transition-state theory on optB88-vdW//r2SCAN+rVV10 (no better than guessing on published processes) gives the initial uptake of MoF6 with no inhibitor on bare cubic TaN(100), distorted versus amorphous Si3N4 with 4.3 NH2 and 4.3 NH per nm² (precursor supplied at 10 Pa) (remark: r2SCAN+rVV10 missed its lab check on sticking probabilities; first steps on ideal surfaces, not a film's selectivity; one patch of a glass that a learned potential made; the limits are for a further step that takes 1 s or no time; the slab has a lower form; this approach missed its lab check on selectivity; uptake on TaN(100) may be too high) a lower limit of log10 of the uptake rate on TaN(100) over that on Si3N4 at 550 °C of 1.4 and an upper limit of log10 of the uptake rate on TaN(100) over that on Si3N4 at 550 °C of 2.4.